B3LYP-D4/C-PCM gives the third intermediate in the aqueous cleavage of the Si-N bond of Si(NH2)3-N(SiH3)2 (a cluster model of silicon nitride) by HF (3 further explicit waters, etchant at 1 mol/L, associative path; at this point: adduct) a Si-N bond distance (bond to the leaving group) of 1.851 Å.
B3LYP-D4/C-PCM gives the third intermediate in the aqueous cleavage of the Si-N bond of Si(NH2)F2-N(SiH3)2 (a cluster model of silicon nitride) by water (helped by H3PO4) (3 further explicit waters, etchant at 1 mol/L, associative path; at this point: adduct) a Si-N bond distance (bond to the leaving group) of 1.805 Å.
B3LYP-D4/C-PCM gives the second intermediate in the aqueous cleavage of the Si-N bond of Si(NH2)3-NHSiH3 (a cluster model of silicon nitride) by water (3 further explicit waters, in pure water, associative path; at this point: adduct) a Si-N bond distance (bond to the leaving group) of 2.047 Å, a new-bond length d(Si–O) of 1.649 Å and an angle of the new bond relative to the bond to the leaving group of 88 degrees.
B3LYP-D4/C-PCM gives transition state 2 of the Si(OH)$_3$-N(SiH$_3$)$_2$ + HF$_2$⁻ reaction in water (Si-N cleavage, silicon nitride cluster model) (3 further explicit waters, etchant at 1 mol/L, associative path; at this point: H transfer) a Si-N bond distance (bond to the leaving group) of 1.932 Å and an imaginary frequency magnitude of 643 cm⁻¹.